With HSE06, we obtain for a (100)-oriented film of FePt8 (~8 Å slab cut parallel to {110} of the cubic parent structure, with Cu occupying the outermost Pt sites) a mean density of states in a window of roughly ±0.2 eV centred on EF of 0.358 states/eV per atom, a spin polarization near the Fermi level of -0.03 % and a highest spin moment of any atom of 3.554 Bohr magnetons.
Calculations on the (10-10) surface of Ca2Ag (space group P-62m) (14.1 Å film) with r2SCAN (remark: doubtful) yield a mean density of states in a window of roughly ±0.2 eV centred on EF of 0.781 states/eV per atom.
With LDA (VWN), we obtain for a (0001)-oriented film of MgGa2 (thickness ≈ 10 Å, Sn substituted for the outermost Ga) a mean density of states in a window of roughly ±0.2 eV centred on EF of 0.410 states/eV per atom.
Calculations on the Sc3NiAu2 (10-10) surface (space group P-3m1, No. 164) (12.1 Å thin film) with mTASK yield a mean density of states in a window of roughly ±0.2 eV centred on EF of 0.600 states/eV per atom.
With r2SCAN, we obtain for the (311) surface of Ti3Sb (space group Pm-3m) (12.4 Å film) a mean density of states in a window of roughly ±0.2 eV centred on EF of 1.129 states/eV per atom.
With HSE06, we obtain for a (110) film of Sr4RhAg2 (about 13 Å thick (on the ordered crystal's own axes)) a mean density of states in a window of roughly ±0.2 eV centred on EF of 0.557 states/eV per atom.
With rMGGAC, we obtain for a (0001)-oriented film of Ga2PAs (thickness ≈ 13 Å, Al substituted for the outermost Ga) (remark: doubtful: the run may have ended in a false, metastable or unconverged electronic or spin state) a mean density of states in a window of roughly ±0.2 eV centred on EF of 0.620 states/eV per atom.
With optB86b-vdW, we obtain for the (001) facet of plutonium monoantimonide (PuSb) (space group Fm-3m, No. 225) (15.3 Å thin film) a mean density of states in a window of roughly ±0.2 eV centred on EF of 4.324 states/eV per atom, a spin polarization near the Fermi level of 97.95 % and a highest spin moment of any atom of 5.086 Bohr magnetons.
Calculations on Ti4N3 (space group I4/mmm, No. 139) with N12 yield a mean density of states in a window of roughly ±0.2 eV centred on EF of 0.575 states/eV per atom.
With LDA, we obtain for SrNiGa3 (space group I4mm, No. 107) a mean density of states in a window of roughly ±0.2 eV centred on EF of 0.512 states/eV per atom.
Calculations on the MoPt2 (100) surface (space group Immm, No. 71) (5.5 Å thin film) with vdW-DF3-opt1 yield a mean density of states in a window of roughly ±0.2 eV centred on EF of 0.521 states/eV per atom.
With HISS, we obtain for a (10-10)-oriented film of Y3NiIn5 (roughly 13 angstroms thick, using the ordered phase's crystallographic axes, outermost indium atoms replaced by gallium) a mean density of states in a window of roughly ±0.2 eV centred on EF of 0.364 states/eV per atom.